Computed values

When a CoFeBeSi(1 1 0) slab in F-43m (film 7.5 angstroms in thickness) is calculated with PBEsol (remark: doubtful), the mean distance to the nearest neighbour is 2.273 Å, the distance between the film's outermost nuclei is 5.689 Å and the shortest distance between two atoms is 2.257 Å.